## amorphous InGaZnO4 (cooled at 270 K/ps), In atom (neighbours O at 2.03, 2.11, 2.14, 2.20 and 2.22 Å; nearest metal In at 3.19 Å; 4.32 Å from the defect) at an O vacancy holding one H (charge 0; as H on metal; the missing O was bonded to 1 In, 1 Ga and 1 Zn; nearest metals Zn at 1.7 Å, In at 2.1 Å, Ga at 2.5 Å, Zn at 3.2 Å and Zn at 3.5 Å)
LAK on r²SCAN geometries results
remark: not checked against measurements; a learned potential made the glass; the isotropic part lacks core polarization; this form is never the stable one in HSE06
¹¹⁵In hyperfine tensor average (A_xx + A_yy + A_zz)/3: 53.0 MHz
weakest principal hyperfine coupling to the indium-115 nucleus: 51.1 MHz
intermediate-magnitude principal value of the ¹¹⁵In hyperfine tensor: 51.4 MHz
strongest principal hyperfine coupling to the indium-115 nucleus: 56.5 MHz

## freestanding monolayer 2H-MoS2 under 2% biaxial tension with one Mo vacancy
rev-vdW-DF2 results
remark: such values missed their lab check
(−1/−2) charge transition level above the VBM: 1.64 eV
(−1/−2) charge transition level below the CBM: -0.33 eV
(-1/-2) charge transition level relative to the vacuum level: -4.42 eV

## Ti-doped m-ZrO2 (P21/c), 6.25 cat% Ti, epitaxially strained to the (111) plane of the polar phase at -2% biaxial strain, in its own lowest-energy orientation, single Zr30Ti2O64 SQS
r²SCAN+rVV10 results
remark: the monoclinic phase is strongly distorted
ρ: 5.792 g/cm^3
effective frequency of the polar phonons: 318 1/cm

## anatase (TiO2), silver on the titanium site (Ag_{Ti})
HSE results
shortest Ag–O bond length, q = +3: 1.91 angstrom
off-centre displacement of the Ag atom at charge +3: 0.19 angstrom
shortest Ag–O bond length, q = +2: 1.94 angstrom
off-centre displacement of the Ag atom at charge +2: 0.19 angstrom
shortest Ag–O bond length, q = -1: 2.07 angstrom
off-centre displacement of the Ag atom at charge -1: 0.00 angstrom

## orthorhombic Sb2Se3 (space group Pnma), Na on Sb's site, on the 4c site with 6 Se neighbours at a mean 2.95 Å, with the pure elements as reservoirs
HSE results
remark: not checked against measurements
E_form (E_F at midgap): -1.30 eV
stable charge state q at midgap E_F: -2 e
ΔE_f(q = 0) with the Fermi energy at the VBM: -0.74 eV
ΔE_f(q = -2) with the Fermi energy at the VBM: 0.16 eV

## clean Ru(0001) surface, reaction Ru(tmm)(CO)3 → C7H5O3Ru* + H* (by C-H scission; Ru(tmm)(CO)3 = tricarbonyl(trimethylenemethane)ruthenium) at a full inhibitor layer of hexanethiol (bound by HexSH → C6H13S* + ½ H2; 5.7 per nm²), supercell area 1.57 nm², p_gas = 10 Pa
transition-state theory on rev-vdW-DF2//r²SCAN+rVV10 results
remark: not checked against measurements; from a constrained structure, not a true saddle; the final products' energy is unknown; the inhibitors move aside, over an unknown barrier; with estimated vibrations
log10(r_net / s⁻¹) per site at 150 °C, competing reactions neglected: -47.7
log10(r_net / s⁻¹) per site at 250 °C, competing reactions neglected: -38.9
log10(r_net / s⁻¹) per site at 350 °C, competing reactions neglected: -32.8

## Si–N bond cleavage by aqueous HF2⁻ in the silicon nitride cluster model SiF3-N(SiH3)2, associative pathway, 3 additional explicit waters, etchant concentration 1 mol/L
ωB97M-V/SMD//B3LYP-D4 results
remark: this method missed its lab check
electronic energy ΔE of the prereaction complex referenced to the free reactants: -35.8 kJ/mol
electronic energy of TS1 (Si–F bond formation and H transfer) relative to the separated reactants: -38.4 kJ/mol
electronic energy change from the separated reactants to the first intermediate (adduct): -97.0 kJ/mol
electronic energy of the second transition state relative to the separated reactants (Si-F forms and H transfer): -68.5 kJ/mol
relative electronic energy of the second intermediate (adduct, separated reactants set to zero): -96.7 kJ/mol
electronic energy change from the separate reactants to transition state 3 (2 hydrogen transfers): -82.1 kJ/mol

## uncovered monoclinic HfO2 (001), etch step *HfCl + HCl(g) → *HfCl-Cl + H (on 1 O) (HCl splitting its H-Cl bond; once the site has reacted with 1 HCl), lateral cell area of 1.06 nm²
transition-state theory on rev-vdW-DF2//r²SCAN+rVV10 results
remark: not checked against measurements; the surface is metastable, as it has a lower form
log10 of the rate of passing over the activation barrier in s⁻¹ per available site, gas reactant at 1 Torr, 25 °C: 4.4
log10 of the rate of passing over the activation barrier in s⁻¹ per available site, gas reactant at 1 Torr, 250 °C: 3.5
log10 of the rate of passing over the activation barrier in s⁻¹ per available site, gas reactant at 1 Torr, 600 °C: 3.1
log10 k_ads→TS (s⁻¹) at 25 °C, adsorbed state as reactant: 11.0
log10 k_ads→TS (s⁻¹) at 250 °C, adsorbed state as reactant: 11.3

## gaseous SnH2(OH)2⁺, doublet, cation of: dihydridodihydroxotin
ωB97X-D3(BJ) results
Sn Hirshfeld charge: 0.86 e
Hirshfeld charge of each terminal hydrogen attached directly to the central tin: 0.01 e
net Hirshfeld charge per coordinated OH group: 0.05 e
Hirshfeld spin population on the Sn atom: -0.01
unpaired spin population on each terminal H of the central Sn from Hirshfeld analysis: 0
sum of the O and H Hirshfeld spin populations in each hydroxo ligand: 0.51

## bare GaN (10-10) substrate, surface Ga atom (bonded to 3 N, and to Cl of the adsorbate; 0.1 Å below the adsorbate-free surface's top heavy atom; one of 3 alike) beside the adsorbed product of the step HfCl4 → HfCl3* + Cl*, at a coverage of 1.01/nm²
r²SCAN ΔSCF on r²SCAN+rVV10 geometries results
remark: its lab check passed, but had no case like this; its calibration, in a metal, may not carry over; the product may have lower forms
binding energy E_b of the gallium 2p3/2 level with respect to the vacuum level of the surface without adsorbates (calibrated to one measured line): 1121.95 eV

## gas-phase reaction SiF3(StBu) → SiF3(SH) + Me2C=CH2
transition-state theory on PBE0-D3(BJ) results
remark: not checked against measurements
decadic logarithm of k∞ in s⁻¹ at a temperature of 200 °C: -5.4
decadic logarithm of k∞ in s⁻¹ at a temperature of 300 °C: -2.0
decadic logarithm of k∞ in s⁻¹ at a temperature of 400 °C: 0.4

## exchange reaction NbF5(g) + SiH(CH3)3(g) → NbHF4(g) + SiF(CH3)3(g)
PBE0-D3(BJ)//ωB97X-D3(BJ) results
remark: not checked against measurements
ΔH_rxn at 298 K: 9.5 kJ/mol

## amorphous InGaZnO_x (In/Ga/Zn molar ratio 1/3/2), O atom (bonded to 3 Ga; 3.25 Å from the defect) at interstitial H (charge -1; as H on metal; nearest metals Ga at 1.6 Å, Zn at 1.8 Å, Ga at 3.0 Å, Ga at 3.3 Å and Zn at 3.4 Å)
r²SCAN results
remark: not checked against measurements; a learned potential made the glass; usually not the lowest form at this charge; without the cell's charged background, about 0.2 eV higher per unit of positive charge; with the core hole its sign may differ
initial-state O 1s binding energy relative to the average for oxygen in the defect-free film: -0.29 eV
initial-state chemical shift of the O 1s XPS binding energy from the same atom's defect-free value: -0.04 eV

## reaction Al(dmap)I* → AlI* + dmap* on Al-terminated θ-CuAl2(001), dmap: 1-dimethylamino-2-propoxide
r²SCAN+rVV10//rev-vdW-DF2 results
remark: the same calculation in rev-vdW-DF2 missed its lab check; DFT didn't follow the whole path
barrier height from the adsorbed reactant to the transition state: 1.21 eV

## one Au atom on a substrate-free 1H-MoS2 single layer with an isolated S vacancy in the upper atomic plane of S, at the site where it settles coming from above, 80 atoms per repeat unit of the sheet
HSE06+rVV10 on r²SCAN+rVV10 geometries results
absolute HOMO level on the vacuum scale, atom side: -5.35 eV
E_LUMO vs. vacuum level on the side with the atom: -4.55 eV

## amorphous SiO2 surface carrying 4.1 × 10¹⁴ OH/cm², band of the Si-O stretch of OH bonded to Si (mixed with the bend of OH bonded to Si; the higher in wavenumber of 2 such; one mode per cell) at the reacting site before the step O-H* + O-SiH3* → (O)2SiH2* + H2 (earlier: SiH3(NiPr2) binds at O-H and loses NiPr2 as HNiPr2), lateral cell size 1.5 nm²
rev-vdW-DF2 results
remark: such values missed their lab check in r2SCAN+rVV10; one small patch, and a learned potential made the glass
harmonic frequency ω: 966 1/cm

## Al–N bond cleavage in Al(OH)2(H2O)-NHAl(OH)2(H2O) (a cluster model of AlN) by HF in aqueous solution, 3 additional explicit H₂O, etchant at 1 mol L⁻¹, path starting with binding of the new group at the metal center
ωB97M-V/C-PCM//B3LYP-D4 results
remark: this method missed its lab check; includes the metal's uptake of water; the metal may hold too few waters; forms with a further bridge, which can be much lower, were left out
Gibbs free energy of the reactant complex relative to the separated reactants at 25 °C: -3.3 kJ/mol
ΔG‡(TS1) vs. separated reactants (Al–F formation + H transfer, 25 °C): 9.7 kJ/mol
relative free energy of the pre-cleavage intermediate carrying a new non-aqua ligand on the metal (25 °C, sum of isolated reactants set to zero): -50.2 kJ/mol
ΔG(isolated reactants → transition state 2) for cleavage of the Al–N bond at 25 °C: -10.4 kJ/mol
product-complex free energy at 25 °C, referenced to the free reactants: -84.1 kJ/mol

## Y,Gd-codoped polar orthorhombic (Pca2_1) HfO2 with Y on 6.25% and Gd on 6.25% of the cation sites and compensating vacancies on 3.12% of the O sites, cell and ions relaxed to zero stress, single Hf28Y2Gd2O62 SQS cell, single-domain state, 1 along the long axis, 3 along P measured from the fluorite phase
HSE results
remark: not checked against measurements
C11: 328 GPa
C22: 384 GPa
C33: 389 GPa
C23: 130 GPa
C13: 103 GPa
C12: 136 GPa

## amorphous Al2O3 with 7.2 OH per nm², 1-octanethiol adsorbed, 2.22 nm² cell, gas at 10 Pa
transition-state theory on rev-vdW-DF2//r²SCAN+rVV10 results
remark: not checked against measurements; one patch of a glass that a learned potential made; the slab has a lower form
log10 θ_eq of the intact molecule at 250 °C, neglecting reactions: -5.1

## the gas-phase dissociative electron attachment e⁻ + ZnCp2 → ZnCp + Cp⁻
ωB97M-V//ωB97X-D3(BJ) results
remark: not checked against measurements
minimum energy thermochemically required for the reaction at 0 K: 0.72 eV

## wurtzite-type AlN with zinc substituted on 8.33% and silicon on 8.33% of the cation sites, (0001)-oriented film at -2% epitaxial strain, biaxial, one Al40Zn4Si4N48 special quasirandom structure, uniform switching through the hexagonal layered (h-BN-type) phase
GGA-PBEsol results
remark: the same calculation in r2SCAN+rVV10 missed its lab check; real films switch at far lower fields
theoretical intrinsic coercivity from the steepest slope of the polarization-reversal path, forward: 45.1 MV/cm
E_c (intrinsic, max. path slope, backward): 45.2 MV/cm

## hexagonal BaAg2 (space group P6/mmm, no. 191), relaxed using the r2SCAN functional
HSE results
ballistic conductance per unit area across the (0001) plane: 0.236 ×10¹⁵ S/m²
ballistic conductance per unit area across the (10-10) plane: 0.357 ×10¹⁵ S/m²
ballistic conductance per unit area across the (11-20) plane: 0.358 ×10¹⁵ S/m²
ballistic conductance per unit area across the (10-11) plane: 0.335 ×10¹⁵ S/m²

## H-terminated Si(100)-(2×1), one H per surface dimer atom, 3-hexyne adsorbed, supercell area 1.18 nm², p_gas = 10 Pa
transition-state theory on r²SCAN+rVV10 results
remark: not checked against measurements
log10 θ_eq of the intact molecule at 250 °C, neglecting reactions: -9.4

## bare (100) face of TiN vs. amorphous SiO2 with 4.1 OH per nm², initial uptake of bis(ethylbenzene)molybdenum after the inhibitor pyridine (100 Pa; a layer with a one-molecule gap in each cell wherever it stays), precursor pressure of 10 Pa
transition-state theory on optB88-vdW//r²SCAN+rVV10 (no better than guessing on published processes) results
remark: r2SCAN+rVV10 missed its lab check on sticking probabilities; first steps on ideal surfaces, not a film's selectivity; one patch of a glass that a learned potential made; the limits are for a further step that takes 1 s or no time; the slab has a lower form; this approach missed its lab check on selectivity; uptake on SiO2 is rough; uptake on TiN(100) is rough
lower-bound estimate of the decadic logarithm of the uptake-rate ratio of TiN(100) to SiO2 at 150 °C: -20.3
lower-bound estimate of the decadic logarithm of the uptake-rate ratio of TiN(100) to SiO2 at 250 °C: -15.5
lower-bound estimate of the decadic logarithm of the uptake-rate ratio of TiN(100) to SiO2 at 350 °C: -13.0
log10(r_TiN(100)/r_SiO2) upper bound (150 °C): -17.1
log10(r_TiN(100)/r_SiO2) upper bound (250 °C): -11.2
log10(r_TiN(100)/r_SiO2) upper bound (350 °C): -7.1

## a (001) superlattice of rutile TiO2 and SiO2, 1 and 1 cation planes in turn, stress-free, space group Cmmm
r²SCAN+rVV10 results
remark: not checked against measurements
effective number of neighbours coordinating silicon: 6
maximum Si displacement from the ideal position: 0.00 angstrom
maximum O displacement from the ideal position: 0.10 angstrom

## gas-phase ion-pair formation e⁻ + GaMe(NH2) → GaMe⁺ + NH2⁻ + e⁻
PBE0-D3(BJ)//ωB97X-D3(BJ) results
remark: not checked against measurements
minimum energy thermochemically required for the reaction at 0 K: 9.30 eV

## pseudomorphic Pd on V(100)
RPBE results
remark: the same calculation in r2SCAN+rVV10 missed its lab check on wetting; the slab's magnetism may be an artefact; this method wrongly makes the bulk metal magnetic
film growth energy per atom for ML 1 with unstrained bulk metal as the reference (negative sign = wetting): -1.21 eV
incremental formation energy per atom of layer 2 vs. unstrained bulk metal: 0.02 eV
incremental formation energy per atom of layer 3 vs. unstrained bulk metal: 0.11 eV
change in surface free energy from the first ML at 0 K, with the metal chemical potential set to the bulk metal: -2.12 J m-2

## C substituting for O in a TiN(001)/monoclinic ZrO2(010)/TiN(001) stack carrying 5.5 extra O atoms per nm², in m-ZrO2, 10.0 Å from the outermost atomic plane of the electrode at interface 1, coordinated by 3 Zr, 9.2×10¹³ cm⁻²
LAK results
remark: one site in one model
defect charge state in electronic equilibrium with the electrode: -1 e
defect-to-electrode electron transfer (Bader charge analysis): -0.35
q_B(C), the net Bader charge: -1.45 e

## Si–N bond-breaking reaction between HF and Si(NHSiH3)(NH2)2-NHSiH3 (silicon nitride in the cluster approximation) under aqueous conditions, associative pathway, 3 additional explicit waters, etchant concentration 1 mol/L
ωB97M-V/SMD//B3LYP-D4 results
remark: this method missed its lab check; in ωB97M-V/SMD it lies below a neighboring minimum, so is no barrier from that side
ΔG‡ of TS2 (2 H transfers) measured from the separated reactants at 25 °C: 17.7 kJ/mol
ΔG‡ for H transfer via TS3 measured from the separated reactants at 25 °C: 20.1 kJ/mol
relative Gibbs energy of TS4 (Si-N bond breaking, 25 °C, separated reactants set to zero): -6.3 kJ/mol

## breaking of the Si-O bond in a cluster model of SiO2, Si(OSiH3)3-OSiH3, by HF with H3O⁺ participation in the aqueous phase, associative reaction path, 1 M etchant as a preformed complex, 3 added explicit waters
ωB97M-V/C-PCM//B3LYP-D4 results
remark: this method missed its lab check
Gibbs free energy of the reactant complex relative to the separated reactants at 25 °C: 44.7 kJ/mol
Gibbs free energy of the first transition state (Si-F bond formation and 2 H transfers) relative to the separated reactants at 25 °C: 85.0 kJ/mol
relative Gibbs energy of intermediate 1 (adduct, 25 °C, separated reactants = 0): 94.3 kJ/mol
Gibbs free energy of the second intermediate (adduct) relative to the separated reactants at 25 °C: 61.1 kJ/mol
product-complex free energy at 25 °C, referenced to the free reactants: 30.5 kJ/mol

## the aqueous cleavage of the Si-Si bond of SiH(OSiH3)2-SiH3 (a cluster model of silicon's native oxide) by F⁻, 3 further explicit waters, etchant at 1 mol/L, associative path
LC-ωPBE-D3(BJ)/SMD//B3LYP-D4 results
remark: this method missed its lab check; B3LYP-D4 and ωB97M-V disagree, so the saddle may be misplaced
maximum Gibbs energy rise from the reactants or any minimum to a later transition state at 25 °C: 75.6 kJ/mol
common logarithm of the transition-state theory (TST) rate per bond per second in 1 molar etchant at 25 °C: -0.5

## bare monoclinic WO3(001), ordered monolayer of the carboxylic acid C11H5F17O2 (R-COOH → RCOO* + H*, R = 1H,1H,2H,2H-perfluorodecyl, H* on a surface anion)
r²SCAN+rVV10 on rev-vdW-DF2 geometries results
remark: not checked against measurements; a small difference, which magnifies errors; at one density or more, protons moved, so the layer isn't quite the equation's product
reaction energy per additional molecule as coverage goes from 1.84 to 3.69 nm⁻² (negative if favourable): -2.3 eV